an O vacancy with added H near the interface of amorphous HfO2 on amorphous In2O3 (0.0 Å into the amorphous HfO2 from interface 1) was studied in r²SCAN (remark: one site in one model; shallow levels aren't counted; the passivant doesn't stay bonded at the defect; includes a wider rearrangement of the stack; its depth differs with its charge), where its equilibrium charge state over the entire bandgap of amorphous In₂O₃ equals 3 e.